{"formula": "α-Si3N4", "case": "substitutional bismuth impurity at the silicon site (Bi_Si), at the 6c position, 4 × N at ⟨d⟩ = 1.74 Å", "xc": "r²SCAN", "Bi site-projected magnetic moment inside the PAW augmentation sphere, defect charge -4 [μB]": 0.31}